- amorphous HfO₂ capacitor with TiN(001) electrodes, Hf atom (bonded to 5 O at 2.02 to 2.19 Å, 1 F at 2.24 Å and 1 N at 2.70 Å; bonded to the added F; 2.7 Å into the amorphous HfO2 from the electrode's outer plane) at interstitial F (1.7 Å into the amorphous HfO2 from the electrode's outer plane) in a stack: LAK ΔSCF on r2SCAN geometries (remark: atoms' shifts narrowly missed their lab check; one small model of the interface; the stack has a lower, rebuilt form; includes a wider rearrangement of the stack; atoms move off their sites; a final state screened by an electron from the metal, up to 1 eV under the poorly screened one; the oxide's binding energies are probably too high) ΔE_B(Hf 4f) relative to HfF₄ vapor (solid referred to the Fermi level, vapor to the vacuum level) -7.62 eV